Calculated properties

We ran r²SCAN on a (021)-oriented surface of PtGd3 [Pnma, No. 62] and found that its work function is 3.2 eV.
We ran r²SCAN on Bi2La2Ca [I4/mmm, No. 139] and found that its energy of formation is -1.0 eV per atom.
When CdMgSi2P4 [I-4, No. 82] is calculated with r2SCAN's bands fitted to HSE06's (with spin-orbit coupling), the band gap of the bands used, in HSE06 with spin-orbit coupling is 2.12 eV.
We ran r²SCAN on Ga5Rh6Ni [Immm, No. 71] and found that its bulk modulus is 214 GPa.
We ran r2SCAN+rVV10 on In2Te2S [Cc, No. 9] and found that its density is 5.21 g/cm³, its energy above competing phases is 42 meV/atom and its cohesive energy is 3.17 eV/atom.
We ran G0W0 from r2SCAN on DyCsS2 [P63/mmc, No. 194] (remark: 4f levels left out) and found that its least direct gap by G0W0 from r2SCAN is 4.52 eV and its excess of the least direct gap over the band gap by G0W0 from r2SCAN is 0.64 eV.
We ran r²SCAN on Ga2Si4O11 [P-1, No. 2] and found that its electronic permittivity by r2SCAN is 2.47.
We ran r²SCAN on Cd7Rb3 [Cmmm, No. 65] and found that its net moment is 0.0 μB per atom.
We ran r2SCAN+rVV10 on Rb4In2S5 [P-1] and found that its volume is 31 Å³ per atom.
We ran HSE06 with spin-orbit coupling where it matters, at 300 K on lead(II) zirconate [Amm2, No. 38] and found that its density-of-states mass of the holes in HSE06 is 0.67 mₑ.
When ZnInAsSe [Pmn21] is calculated with r²SCAN, the energy of formation is -0.6 eV per atom.
When a (111)-oriented surface of RuBi12O20 [I23, No. 197] is calculated with r²SCAN (remark: may be polar), the surface energy is 0.6 J/m².
When DyGG garnet is calculated with r²SCAN, the bulk modulus is 180 GPa.
When CuHfSiAs [P4/nmm, No. 129] is calculated with GGA-PBEsol, the shear modulus is 83 GPa and the Young's modulus is 208 GPa.
We ran HSE on ZnMg2Se2S [Cmc21, No. 36] and found that its energy of formation is -1.3 eV per atom.
We ran HSE on ReTeSe [F-43m] and found that its calculated least direct gap is 1.12 eV.